DFT (r2SCAN) run on AgInTe4 (P-1) finished: volume = 31 Å³ per atom
TM run on Mg3Ir2RhIn3 (P-62m) finished: density of states within about 0.4 eV of the Fermi level = 0.411 states/eV per atom
DFT (PBEsol) run on TiCoPtGa (I-4m2), (100) surface, 3.9 Å film finished: surface energy = 2.2 J/m²
BEEF-vdW run on Mg4PdZn2, (0001) film, about 7 Å thick (on the ordered crystal's own axes), with In for the outermost Mg finished: calculated band gap = 0.0 eV
DFT (PBEsol) run on Ni7Cu2(10-10) surface (P-62m), 17.6 Å thick film finished: net moment = 0.4 μB per atom
DFT (PBEsol) run on Ni2PtAgCu4 (Pmm2) finished: bulk modulus = 187 GPa
r²SCAN+D3(BJ) run on TiBr2 (titanium(II) bromide) (C2/m) finished: lattice constant a = 13.63 Å, lattice constant b = 3.408 Å, lattice constant c = 6.157 Å, density = 4.916 g/cm³, mean distance to the nearest neighbour = 2.588 Å, β of the conventional cell = 101.3 ° [measured: TiBr2 (CdI2 type, P-3m1): density = 4.66 g/cm³ (X-ray diffraction)]
rSCAN run on ZrSnS4 (Imma) finished: mean electron mass = 0.26 electron masses
M06-2X run on Cs2CaI2Cl2 (I4/mmm) finished: calculated band gap = 6.8 eV
HSEsol run on SrMnSb2 (P4/nmm) (remark: not the ground state) finished: calculated band gap = 0.0 eV
hybrid DFT (HSE06) run on MgCd2STe2(010) surface (Cm), 6.6 Å thick film finished: calculated band gap = 2.8 eV
hybrid DFT (HSE06) run on MgSnIn4Se8 (R3m), neutral In vacancy (4-fold site), 28-atom cell finished: density of states within about 0.4 eV of the Fermi level = 0.082 states/eV per atom
r²SCAN+D3(BJ) run on Zr2ZnIn(110) surface (P4/mmm), 8.6 Å thick film finished: density of states within about 0.2 eV of the Fermi level = 0.931 states/eV per atom
r²SCAN-L run on La2ZrRh4Sb3 (P-4m2) finished: density of states within about 0.4 eV of the Fermi level = 0.737 states/eV per atom
DFT (PBEsol) run on TiAl2(010) surface (Pmmn), 3.7 Å thick film finished: surface energy = 1.7 J/m²
rev-vdW-DF2 run on Sb2SnTe4Se (P1) finished: energy of formation = 0.0 eV per atom